Calculated properties

Q: What does r²SCAN give for NdAuAs2 (space group Pnma)?
A: The average interband ε₂ between 800 and 2500 nm is 16.